First-principles data

crystal	space group	functional	result	experiment
orthorhombic O$_{2}$Si	Fdd2, No. 43	r2SCAN	crystal density 2.54 g cm⁻³; decomposition energy (negative if stable) 11 meV per atom	O2Si (amorphous, fused quartz fiber): density 2.2 g/cm³
triclinic Br$_{4}$CsI$_{4}$In$_{5}$O$_{12}$Te$_{4}$	P1, No. 1	r2SCAN	crystal density 4.83 g cm⁻³; decomposition energy (negative if stable) 15 meV per atom; cohesion energy 3.46 eV/atom	-
trigonal B$_{4}$MoRe$_{3}$	P3m1, No. 156	r2SCAN	crystal density 13.63 g cm⁻³; cohesion energy 6.93 eV/atom; density of states at the Fermi energy 0.336 per eV per atom	-
orthorhombic InNb$_{5}$SbTa	Pmm2, No. 25	r2SCAN	crystal density 9.86 g cm⁻³; decomposition energy (negative if stable) 41 meV per atom; cohesion energy 5.81 eV/atom; density of states at the Fermi energy 1.26 per eV per atom	-